{"compound": "SnCuO2", "system": "isolated sheet", "method": "PBEsol", "remark": "doubtful: the cell and its end members may not have kept one structure", "energy of mixing from SnO and CuO as such sheets [meV/atom]": 22.97}